{"compound": "Mg2SnSiN4", "space_group": "C2", "system": "Ga substituting for Si, 1 in 4", "method": "DFT-PBEsol", "ΔE_sub [eV]": 4.02}
{"compound": "InAl2P3", "space_group": "P3m1", "system": "(11-20) surface, 5.9 Å film", "method": "PBE+D3", "remark": "doubtful: it includes the strain energy of another functional's geometry", "E_surf [J m-2]": 0.98}